Within rev-vdW-DF2, Co(CH₃NC(CH₂)NCH₃) adsorbed on Si-terminated CoSi₂(111) is found to have a nearest surface Si distance from adsorbate Co of 2.22 angstrom, a minimum Co(ads)-Co(surf) bond distance of 2.50 angstrom, a nearest surface Si distance from adsorbate N of 1.84 angstrom, a nearest surface Co distance from adsorbate N of 2.13 angstrom, an intra-adsorbate C–C bond length of 1.34 angstrom and a maximum C-N bond length within the adsorbate of 1.49 angstrom.
Within rev-vdW-DF2, Co(PF3)4 adsorbed on Co/Si-terminated CoSi(100) precovered with 12.8 Si per nm² (1.56 nm² cell) is found to have a nearest surface Si distance from adsorbate Co of 2.51 angstrom, a maximum Co-P bond length within the adsorbate of 2.10 angstrom and a maximum F-P bond length within the adsorbate of 1.59 angstrom.